Computed values

According to DFT-r2SCAN, In$_3$Sn$_2$ (space group Immm, orthorhombic) has a λ at the reflectance dip of 580 nm and a reflectance R(λ$_{dip}$) of 83 %. According to DFT-r2SCAN, Pd2Cu5Ag2 (space group C2/m) has a Fermi-level density of states of 0.28 per eV per atom.